We ran PBE0-D3(BJ) on r2SCAN+rVV10 geometries on the reaction Si-O + HF → Si-F + H-O of one molecule with one Si-O bond in densified form of amorphous SiO₂ (for one 1.65 Å Si–O bond chosen for its low-energy transition state, attacked Si coordinated by 4 O, leaving O by 2 Si, Si–O–Si angle 124°) (remark: barely checked against measurements; the glass is a bond-switching model; probably about 0.2 eV too low, to judge by coupled cluster on molecules) and found that its barrier height ΔE‡ relative to the infinitely separated molecule and glass is 0.52 eV and its E_act with respect to the molecule's most favorable state next to the bond is 0.42 eV.